r²SCAN+rVV10 gives the removal of one surface atom as RuBr3(g) on Ru(10-10) + 13.1 Br/nm² (adsorbed on the bare surface) (0.92 nm² cell) (remark: not checked against measurements; a rebuilt layer, which a real surface needn't reach; an upper bound; r2SCAN+rVV10's magnetism here may be an artefact) a removal energy at the easiest site found, with any ligands taken from the surface of 2.83 eV.
HSE06//r²SCAN+rVV10 gives the removal of one surface atom as H2O(g) on rearranged amorphous SiO2 with free OH groups after adsorption of 5.5 HCl/nm² (1.45 nm² cell) (remark: not checked against measurements; a rebuilt layer, which a real surface needn't reach; an upper bound; one patch of a glass that a learned potential made) a removal energy at the easiest site found, with any ligands taken from the surface of 1.02 eV.
rev-vdW-DF2//r²SCAN+rVV10 gives the removal of one surface atom as LaF3(g) on initially bare hexagonal La2O3(0001), after replacing 7.5 O per nm² by 2 F each (1.20 nm² cell) (remark: not checked against measurements; a rebuilt layer, which a real surface needn't reach; an upper bound) a removal energy at the easiest site found, with any ligands taken from the surface of 7.45 eV.
r²SCAN+rVV10 gives the removal of one surface atom as AuF(g) on Au(111) + 4.6 F/nm² (adsorbed on the bare surface) (0.87 nm² cell) (remark: not checked against measurements; an upper bound) a removal energy at the easiest site found, with any ligands taken from the surface of 3.94 eV.
r²SCAN+rVV10 predicts that the removal of one surface atom as H2O(g) on initially bare tetragonal SrTiO3(001), TiO2-ended, after adsorbing 2.5 HBr per nm² (1.21 nm² cell) (remark: not checked against measurements; a rebuilt layer, which a real surface needn't reach; an upper bound) has a removal energy at the easiest site found, with any ligands taken from the surface of 1.71 eV.
r²SCAN+rVV10 gives the removal of one surface atom as Nb(g) on Nb(110) + 1.1 F/nm² (adsorbed on the bare surface) (0.92 nm² cell) (remark: not checked against measurements; an upper bound) a removal energy at the easiest site found, with any ligands taken from the surface of 7.83 eV.
HSE06//r²SCAN+rVV10 gives the removal of one surface atom as SiCl2(g) on initially clean Si(111)-(2×2) adatom–rest-atom surface after adsorption of 11.7 Cl atoms per nm² (1.53 nm² cell) (remark: not checked against measurements; a rebuilt layer, which a real surface needn't reach; an upper bound) a removal energy at the easiest site found, with any ligands taken from the surface of 0.37 eV.
rev-vdW-DF2//r²SCAN+rVV10 gives the removal of one surface atom as NO(g) on initially bare (100) surface of NbN after N→O exchange of 1.3 per nm² (0.78 nm² cell) (remark: not checked against measurements; a rebuilt layer, which a real surface needn't reach; an upper bound) a removal energy at the easiest site found, with any ligands taken from the surface of 6.91 eV.
rev-vdW-DF2//r²SCAN+rVV10 predicts that the removal of one surface atom as GaF3(g) on GaN(10-10) terminated by one NH2 per top Ga and one H per top N, loaded with 4.1 HF/nm² (0.99 nm² cell) (remark: not checked against measurements; an upper bound) has a removal energy at the easiest site found, with any ligands taken from the surface of 5.03 eV.
r²SCAN+rVV10 predicts that the removal of one surface atom as SiH2(g) on clean Si0.5Ge0.5(100)-p(2×2) with asymmetric dimers after uptake of 8.2 H/nm² (1.23 nm² cell) (remark: not checked against measurements; a rebuilt layer, which a real surface needn't reach; an upper bound; one random arrangement of the alloy) has a removal energy at the easiest site found, with any ligands taken from the surface of 4.91 eV.
rev-vdW-DF2//r²SCAN+rVV10 gives the removal of one surface atom as SiS(g) on 4H-SiC(11-20) with 3.7 S per nm² adsorbed onto the initially bare surface (1.07 nm² cell) (remark: not checked against measurements; an upper bound) a removal energy at the easiest site found, with any ligands taken from the surface of 5.47 eV.
rev-vdW-DF2//r²SCAN+rVV10 predicts that the removal of one surface atom as WO2F2(g) on initially clean monoclinic WO3(001) with 5.5 O per nm² each replaced by 2 F (1.08 nm² cell) (remark: not checked against measurements; a rebuilt layer, which a real surface needn't reach; an upper bound) has a removal energy at the easiest site found, with any ligands taken from the surface of 1.57 eV.